DFT results

MoCl5 adsorbed on Si(110), with one H on each top Si atom (1.25 nm² cell) was studied in transition-state theory on optB88-vdW//r2SCAN+rVV10 (remark: not checked against measurements), where its Arrhenius activation energy of molecular desorption (250 °C) equals 0.53 eV, its log10 of the rate constant of molecular desorption in s⁻¹ (150 °C) equals 10.3, its log10 of the rate constant of molecular desorption in s⁻¹ (250 °C) equals 11.5, its log10 of the rate constant of molecular desorption in s⁻¹ (350 °C) equals 12.3 and its log10 of the rate constant of molecular desorption in s⁻¹ (450 °C) equals 12.9.
The reaction [C8H11O2Si]* + Mo(CO)6 → [C8H11O2Si]Mo(CO)5* + CO at a full inhibitor layer of trimethoxy(phenyl)silane (bound by SiPh(OMe)3 + H* → SiC8H11O2* + CH4O; 1.8 per nm²) on amorphous Al$_{2}$O$_{3}$ with 7.2 OH/nm² (1.11 nm² slab cell, gas phase at 10 Pa) was studied in transition-state theory on optB88-vdW//r2SCAN+rVV10 (remark: not checked against measurements; one patch of a glass that a learned potential made; the slab has a lower form; with estimated vibrations), where its log10 of the net rate per site in s⁻¹, ignoring competing reactions (150 °C) equals -6.9, its log10 of the net rate per site in s⁻¹, ignoring competing reactions (250 °C) equals -5.6 and its log10 of the net rate per site in s⁻¹, ignoring competing reactions (350 °C) equals -4.6.
Within r2SCAN+rVV10, the reaction AlHMe2 → C2H6Al* + H* (by C-H scission, on the surface's metal atoms; AlHMe2 = hydridodimethylaluminium) at a full inhibitor layer of butanethiol (bound by BuSH → C4H9S* + ½ H2; 5.6 per nm²) on clean TiN(100) surface (simulation cell cross-section 1.78 nm²) (remark: not checked against measurements; other bonds change too; the inhibitors move aside, over an unknown barrier; the reference layer relaxed to a lower form) is found to have a reaction energy (from the separated reactants to the adsorbed products) of 0.92 eV.
Within transition-state theory on r2SCAN+rVV10, the reaction Mn(iPr-amd)2 → Mn(iPr-amd)* + iPr-amd* (Mn(iPr-amd)2 = bis(N,N'-diisopropylacetamidinato)manganese) on clean copper (111) surface (1.48 nm² slab cell, gas phase at 10 Pa) (remark: this method missed its lab check on sticking probabilities; crowded by its periodic images; from a constrained structure, not a true saddle; the adsorbed molecule has a nearly broken bond; with estimated vibrations) is found to have a log10 of the forward rate per site in s⁻¹, ignoring the reverse reaction (250 °C) of 4.1.